Calculated properties

r²SCAN+D4+SOC run on Ba3SrZnAu (Pmm2) finished: DOS near E_F (about ±0.4 eV) = 1.116 states/eV per atom
PBEsol+SOC run on Ir3Co (P4/mmm, #123) finished: DOS near E_F (about ±0.4 eV) = 1.286 states/eV per atom, largest on-site spin moment = 0.856 μ_B, maximum absolute m_orb over all atomic sites = 0.010 μ_B
HSE06 hybrid DFT run on PtNiMo2Ti8 (I4/mmm, #139), biaxial ε_∥ = +0.75%, (100) plane finished: DOS near E_F (about ±0.4 eV) = 0.988 states/eV per atom, E_strained − E_unstrained = 1.230 meV atom⁻¹, mean in-plane stress (negative in compression) = 1.568 GPa
vdW-DF-C09 run on Au4Mn (C2/m, #12) (remark: not the ground state) finished: DOS near E_F (about ±0.4 eV) = 0.385 states/eV per atom, largest on-site spin moment = 4.072 μ_B; vs expt.: Au4Mn (I4/m): ordered moment 4.15 μB (for Mn, ordered alloy)
optB88-vdW run on Ti2Ba3S6 (I4/mmm, #139) finished: DOS near E_F (about ±0.4 eV) = 0.675 states/eV per atom, spin polarisation in the vicinity of the Fermi level = 26.27 %, largest on-site spin moment = 0.330 μ_B
WC run on ordered Si2.5Ge0.5P4 (R-3m, #166) finished: DOS near E_F (about ±0.4 eV) = 0.379 states/eV per atom, energy relative to the composition-weighted average of Ge3P4 and Si3P4 in their Fd-3m forms = 11.46 meV atom⁻¹